## PtV2Si2 (space group Immm)
DFT (LDA) results
density of electronic states g(E) within roughly 0.2 eV on either side of the Fermi level: 0.732 states/eV per atom

## Al3ZnY4 (space group P4/mmm)
DFT-r2SCAN results
density of electronic states g(E) within roughly 0.2 eV on either side of the Fermi level: 0.437 states/eV per atom

## Rh3PtGa2 (space group P-3m1)
MN15-L results
density of electronic states g(E) within roughly 0.2 eV on either side of the Fermi level: 0.524 states/eV per atom

## Ga2TiMg5 (space group C222)
DFT-HSE06 results
density of electronic states g(E) within roughly 0.2 eV on either side of the Fermi level: 0.369 states/eV per atom
spin polarisation in the vicinity of the Fermi level: -20.56 %
maximum local spin moment: 1.633 μB

## C49 ZrSi2, -3% (001) biaxial strain
DFT-r2SCAN results
density of electronic states g(E) within roughly 0.2 eV on either side of the Fermi level: 0.182 states/eV per atom
strain energy: 25.43 meV atom⁻¹
average in-plane stress (σxx + σyy)/2 (tensile > 0): -8.528 GPa

## TaPtAl (space group I4mm)
DFT (LDA) results
density of electronic states g(E) within roughly 0.2 eV on either side of the Fermi level: 0.316 states/eV per atom
mean Fermi velocity ⟨vF⟩: 4.306 10⁵ m/s

## Y4Ru3Pd (space group P4/mmm)
r²SCAN+SOC results
density of electronic states g(E) within roughly 0.2 eV on either side of the Fermi level: 0.500 states/eV per atom

## Mo4TaSc (space group F-43m)
DFT-r2SCAN results
density of electronic states g(E) within roughly 0.2 eV on either side of the Fermi level: 0.460 states/eV per atom
unscreened plasma energy averaged over polarisation directions: 4.888 eV
ρ × λ (directional average): 13.30 10⁻¹⁶ Ω m²

## Rh2SrP2 (space group I4/mmm)
DFT-PBEsol results
density of electronic states g(E) within roughly 0.2 eV on either side of the Fermi level: 0.584 states/eV per atom
G_Hill: 43.44 GPa
VRH Young's modulus: 113.2 GPa
c11: 200.1 GPa
c12: 83.55 GPa
c13: 65.61 GPa

## Ga3Al2N2As3 (space group I-4m2), on the lattice of Ga3Al2N2P3
r²SCAN+SOC results
density of electronic states g(E) within roughly 0.2 eV on either side of the Fermi level: 0.050 states/eV per atom

## InNi6Sb (space group P-6m2)
DFT-r2SCAN results
density of electronic states g(E) within roughly 0.2 eV on either side of the Fermi level: 0.669 states/eV per atom

## TiMoCN (space group P4mm), on the lattice of TiNbCN
DFT (LDA) results
density of electronic states g(E) within roughly 0.2 eV on either side of the Fermi level: 0.601 states/eV per atom

## Al2PtNi (space group P4/mmm)
optPBE-vdW results
density of electronic states g(E) within roughly 0.2 eV on either side of the Fermi level: 0.417 states/eV per atom
mean Fermi velocity ⟨vF⟩: 6.738 10⁵ m/s

## WAl5 (space group R32), +2.4% uniaxial strain along [1-100]
HISS results
density of electronic states g(E) within roughly 0.2 eV on either side of the Fermi level: 0.224 states/eV per atom
strain energy: 4.696 meV atom⁻¹
uniaxial stress (tension positive): 3.742 GPa

## Rh2BaAs (space group R-3m), lattice fixed to that of BaRh2Sb
DFT-HSE06 results
density of electronic states g(E) within roughly 0.2 eV on either side of the Fermi level: 0.266 states/eV per atom
mean Fermi velocity ⟨vF⟩: 5.671 10⁵ m/s

## RbKSe6 (space group C2/m)
DFT-HSE06 results
density of electronic states g(E) within roughly 0.2 eV on either side of the Fermi level: 0.782 states/eV per atom